DFT results

According to MACE-MPA-0 (machine-learned potential), MnNdO₃ (Pm3̄m, cubic) (remark: not the ground state) has a lowest optical phonon at the zone centre (negative if imaginary) of -110.9 cm⁻¹. At the GFN1-xTB (tight binding) level, ordered InP₀.₃₇₅As₀.₆₂₅ (Pm, monoclinic) ((001) in-plane biaxial strain of -1%) shows a volume of 27.2 Å³ per atom. At the GGA-PBE level, Ga₂O₆Zn₃ (R3m, rhombohedral) shows a volume of 11.6 Å³ per atom. At the GGA-PBE level, AgSbTi2O6 (R3) (-2.25% biaxial strain in the (0001) plane) shows a strain normal to the (0001) plane of 2.111 %.